monoclinic CuAsF₅ in #15 by HSEsol (remark: not the ground state) → theoretical band-gap energy 3.86 eV
Sc4Pt2CuZn in C2/m by HISS+SOC → theoretical band-gap energy 0.00 eV